Calculated properties

Compound, Symmetry, Theory, V/N [Å^3/atom]
Ti3CTe, Pnma, r2SCAN+rVV10, 15
BaIn2Te4, Cccm, r2SCAN+rVV10, 38
CoAg6Sn, Pmmn, r²SCAN, 17
AlZrMoS5, R3m, r2SCAN+rVV10, 20
LiGa2AsS2, I-4m2, r²SCAN, 21
MnInO2(BO3), P4bm, r2SCAN+U, 11
Sr2FeAuS4, Cmcm, r²SCAN, 26
AlVSeS3, P21/m, r2SCAN+rVV10, 19
Mg2WSe4, P-4m2, r2SCAN+rVV10, 23
Sr3Y2P4, Pmc21, r²SCAN, 27
La2ZnS4, P21/m, r2SCAN+rVV10, 23
BiPtAlSe4, Pm, r2SCAN+rVV10, 23